Calculated properties

- Zr₇C₃N₄ (space group C2/m), +0.8% biaxial strain parallel to (001): GGA-PBE N(E) within ~0.4 eV of E_F 0.272 states/eV per atom, E_strain 2.380 meV atom⁻¹, direction-averaged in-plane stress σ_ip (positive for tension) 3.942 GPa
- ordered CdSe₀.₅Te₀.₅ (space group R3m), +1.5% biaxial strain parallel to (0001): PET-OMat-S (machine-learned potential) V/N 33.7 Å³/atom
- Pb₂Sn₄S₃Se₃ (space group Pm), -1.5% [001] uniaxial strain: rSCAN V/N 27.1 Å³/atom
- TlSbPF (space group R3m), +0.75% [11̄00] uniaxial strain: rev-vdW-DF2 V/N 23.8 Å³/atom
- SrSnO₃ (space group Pm3̄m), 20 GPa: r2SCAN meta-GGA (remark: doubtful) hole effective mass m_h* harmonically averaged over directions 0.962 m_e
- S (space group C2/m): optB88-vdW (remark: doubtful: the k-mesh, or the interpolation on it, may be too coarse) N(E) within ~0.2 eV of E_F 0.182 states/eV per atom, average band velocity magnitude at E_F 5.298 10⁵ m/s
- GaAlAs2 (space group C222), +3% biaxial strain in the (010) plane: PET-OMAD-S (machine-learned potential) V/N 23.5 Å³/atom
- PbSi3C2Ge2 (space group P3m1), on the lattice of SnSi3C2Ge2: GFN1-xTB (tight binding) N(E) within ~0.2 eV of E_F 0.221 states/eV per atom
- ordered Mg₀.₅Zn₀.₅O (space group P3m1): optB88-vdW ΔE_f -2.45 eV atom⁻¹
- Nb₃ZrO₈ (space group I4̄2m): MACE-MPA-0 (machine-learned potential) ΔE_f -2.69 eV atom⁻¹
- Zr₂MoN₃ (space group P3̄m1), -2.4% [0001] uniaxial strain: DFT-LDA N(E) within ~0.2 eV of E_F 0.525 states/eV per atom
- Ga₃P₂As (space group I4̄m2): HSEsol theoretical E_g^dir 2.126 eV
- Hf₂Si₂SeS (space group P4mm), +1.5% [001] uniaxial strain: MACE-MPA-0 (machine-learned potential) (remark: without LO-TO splitting) highest optical phonon frequency at Γ 290 cm⁻¹
- CePbIn₂O₆ (space group R32): r2SCAN+rVV10 hole effective mass m_h* harmonically averaged over directions 2.201 m_e
- Ag₂CoSb (space group Fm3̄m), cell parameters taken from Ag₂CoAl: GGA-PBE (remark: doubtful) maximum local spin moment 0.991 μ_B
- CdZnSSe (space group P3m1), -0.75% biaxial strain parallel to (0001): PET-MAD-S 1.6 (machine-learned potential) E_strain 0.891 meV atom⁻¹, direction-averaged in-plane stress σ_ip (positive for tension) -0.790 GPa